one-shot HSE06 on r2SCAN+rVV10 orbitals and geometries run on a free-standing (010) film of 2 cation layers cut from brookite (Pbca) TiO2, indexed on a 9.2 × 5.4 × 5.1 Å cell, bare (remark: not checked against measurements; these methods wrongly put other TiO2 phases below rutile) finished: ΔE_bulk of the parent crystal vs. rutile (P42/mnm) = -42.7 meV per cation
RPBE run on C54 TiSi2, gallium–vacancy pair moving on the titanium sublattice, path: the lowest for long-range travel along one line (remark: not checked against measurements) finished: lowest principal value of the elastic dipole difference, saddle point minus orientation-averaged ground state (positive = expansive) = 2.4 eV, middle eigenvalue of ΔP = P_saddle − ⟨P_ground state⟩, with ⟨ ⟩ the average over orientations (positive for lattice expansion) = 12.4 eV, max. principal value of the migration dipole tensor, transition state minus orientational average of the ground state (> 0 for expansion) = 16.0 eV
transition-state theory on HSE06-D3(BJ)//r2SCAN+rVV10 run on OH- and NH-terminated β-Si3N4(0001) (6.0 OH/nm², 6.0 NH/nm²), reaction O-H* + Ru(EtCp)2 → O-Ru(EtCp)* + EtCpH (Ru(EtCp)2 = bis(ethylcyclopentadienyl)ruthenium) at a full inhibitor layer of (dimethylamino)trimethylsilane (bound by SiMe3(NMe2) + H* → SiC3H9* + C2H7N; 2.0 per nm²), in-plane cell area 1.50 nm², pressure of the gas 10 Pa (remark: not checked against measurements; an unconfirmed saddle; the slab has a lower form; with estimated vibrations) finished: Arrhenius activation energy of the reaction from the adsorbed state at 250 °C = 3.68 eV, log10 of the surface reaction rate constant relative to the adsorbed state, k in s⁻¹, T = 250 °C = -22.3, log10 kr (reverse reaction, kr in s⁻¹) at 250 °C = 10.6, lg of the reactive collision probability at the surface at 250 °C = -34.9
scalar-relativistic CCSD(T) run on Kr–Ba pair (neutral atoms, isolated), lowest-energy electronic solution found, vs. two non-interacting atoms (remark: not checked against measurements) finished: interatomic potential at 0.4 Å = 5410.3 eV, interatomic potential at 0.45 Å = 3849.2 eV, interatomic potential at 0.5 Å = 2845.1 eV, interatomic potential at 0.6 Å = 1660.8 eV, interatomic potential at 0.7 Å = 994.7 eV, interatomic potential at 0.8 Å = 608.1 eV
B3LYP-D4/C-PCM run on intermediate in the aqueous cleavage of the Ti-O bond of Ti(OH)3-OSi(OH)3 (a cluster model of a silicate of Ti) by H2O2 (keeping its O-O bond), 3 further explicit waters, etchant at 1 mol/L, a path on which the metal first binds the new group; at this point: with the bond whole and a new group other than water on the metal finished: Ti–O distance to the leaving group = 2.496 Å
r2SCAN+rVV10 run on methyl-functionalized amorphous SiO2 representing SiOCH (Si-CH3 density 2.8 nm⁻², OH density 1.4 nm⁻²) after the surface reaction O-H* + MoOF4 → O-MoOF3* + HF, reaction MoOF3* + H2 → MoHF3(OH)*, 1.45 nm² supercell (remark: one patch of a glass that a learned potential made; the reference surface relaxed to a lower form; the slab may have a lower form) finished: product-state length of the newly formed H–O bond = 0.98 Å, product-state length of the newly formed Mo–H bond = 1.67 Å
r2SCAN with spin–orbit coupling run on YPdTl intermetallic (space group P-62m), r2SCAN lattice parameters and atomic positions finished: Fermi velocity averaged over the Fermi surface = 4.20 ×10⁵ m/s
PBE0-D3(BJ)//ωB97X-D3(BJ) run on the gas-phase ion-pair formation e⁻ + Ir(SiH3)(CO) → Ir(CO)⁺ + SiH3⁻ + e⁻ (remark: not checked against measurements; includes a large, rough spin-orbit shift) finished: 0 K thermochemical threshold energy = 10.07 eV